formula & symmetry & system & theory & remark & result \\
\hline
Sc2CuAgSn2S6 & Cm & +2% uniaxial strain along [100] & GW (G0W0@r2SCAN) & - & calculated band gap 1.62 eV \\
ordered Mg0.25Cd0.25Hg0.5S & Cm, #8 & - & PBEsol & - & lattice constant a 13.55 Å; lattice constant b 4.121 Å; lattice constant c 7.116 Å; density 5.656 g/cm³; mean distance to the nearest neighbour 2.493 Å; β of the conventional cell 100.2 ° \\
ordered In0.25Al0.5Ga0.25Sb & I-4, #82 & - & mBEEF & - & hole mass (harmonic mean over directions) 0.131 m_e; energy of mixing from InAl3Sb4 and InGa3Sb4 in the I-42m structure 2.675 meV/atom \\
Ru2MnV & P4/mmm, #123 & - & AM05 & doubtful: it includes the strain energy of another functional's geometry & formation energy -0.10 eV/atom \\
Ga & Cmcm & - & MS1 & - & density of states within about 0.2 eV of the Fermi level 0.353 states/eV per atom; mean Fermi velocity 14.16 10⁵ m/s \\
ordered Mn3In0.5Ga0.5C & Fm-3m, #225 & uniaxially strained by +1% along [001] & r²SCAN & - & magnetic moment 1.97 μB/atom \\
Cu2AgAu3 & P4/mmm, #123 & - & r²SCAN & - & density of states within about 0.2 eV of the Fermi level 0.270 states/eV per atom \\
RuLaBa2O6 & R-3, #148 & -1.5% biaxial strain parallel to (0001) & r²SCAN & not the ground state & magnetic moment 0.30 μB/atom \\